Computed values

[DFT (PBEsol)] Be and Ti co-doped wurtzite AlN (4.17% and 4.17% of cation sites, respectively), stress-free, one quasi-random Al44Be2Ti2N48 cell, single domain (remark: not checked against measurements): stress-form piezoelectric constant (e33) = 1.65 C/m2, stress-form piezoelectric constant (e31) = -0.59 C/m2, stress-form piezoelectric constant (e15) = -0.29 C/m2, effective thin-film piezoelectric coefficient e31,f = -1.14 C/m2
[hybrid DFT (HSE06)] polar orthorhombic Hf0.5Zr0.5O2 (space group Pca2_1) with 6.25% of the cations replaced by La and 3.12% of the anions replaced by Cl, stress-free, one quasi-random Hf15Zr15La2O62Cl2 cell, single domain, axis 1 the long one and 3 along the polarization as counted from fluorite (remark: not checked against measurements): stress-form piezoelectric constant (e33) = -1.42 C/m2, stress-form piezoelectric constant (e31) = -2.08 C/m2, stress-form piezoelectric constant (e32) = -1.93 C/m2, stress-form piezoelectric constant (e15) = -0.34 C/m2, stress-form piezoelectric constant (e24) = 0.59 C/m2
[hybrid DFT (HSE06)] polar orthorhombic (Pca21) ZrO2 with La on 3.12% of the cation sites and V on 3.12% of the cation sites, stress-free, one quasi-random Zr30LaVO64 cell, single domain, axis 1 the long one and 3 along the polarization as counted from fluorite (remark: not checked against measurements): stress-form piezoelectric constant (e33) = -1.57 C/m2, stress-form piezoelectric constant (e31) = -2.51 C/m2, stress-form piezoelectric constant (e32) = -1.78 C/m2, stress-form piezoelectric constant (e15) = -0.52 C/m2, stress-form piezoelectric constant (e24) = 0.67 C/m2
[DFT (LDA)] N,H-codoped polar orthorhombic ZrO2 (Pca2_1) with N on 1.56% and H on 1.56% of the anion sites, stress-free, Zr32O62NH cell, single domain, axis 1 the long one and 3 along the polarization as counted from fluorite (remark: not checked against measurements): stress-form piezoelectric constant (e33) = -1.58 C/m2, stress-form piezoelectric constant (e31) = -1.09 C/m2, stress-form piezoelectric constant (e32) = -1.64 C/m2, stress-form piezoelectric constant (e15) = -0.17 C/m2, stress-form piezoelectric constant (e24) = 0.72 C/m2
[DFT (PBEsol)] Pca2_1 HfO2:(Al,Gd) with 6.25% Al and 6.25% Gd on the cation sublattice and 3.12% charge-compensating V_O on the O sublattice, stress-free, one quasi-random Hf28Al2Gd2O62 cell, single domain, axis 1 the long one and 3 along the polarization as counted from fluorite (remark: not checked against measurements; the polar phase is strongly distorted; functionals disagree widely): stress-form piezoelectric constant (e33) = -0.71 C/m2
[DFT (LDA)] non-centrosymmetric orthorhombic Pca21 HfO2 with S on 1.56% of the anion positions, stress-free, Hf32O63S cell, single domain, axis 1 the long one and 3 along the polarization as counted from fluorite (remark: not checked against measurements): stress-form piezoelectric constant (e33) = -1.54 C/m2, stress-form piezoelectric constant (e31) = -1.24 C/m2, stress-form piezoelectric constant (e32) = -1.36 C/m2, stress-form piezoelectric constant (e15) = -0.16 C/m2, stress-form piezoelectric constant (e24) = 0.72 C/m2